Simulation summary

* Si2H6/Cl-covered δ-Ni2Si(100) (b < a < c, Ni-terminated, 5.7 Cl/nm²), 1.05 nm² of surface per periodic cell: rev-vdW-DF2 (remark: the layer rearranges into a higher form than its reference, and a lower one may exist; it may split as it lands) shortest adsorbate-to-substrate Si–Ni bond distance 2.29 Å, shortest adsorbate-to-substrate H–Ni bond distance 1.55 Å, longest Si-H bond length in the adsorbate 1.73 Å, silicon–silicon bond length in the adsorbate 2.36 Å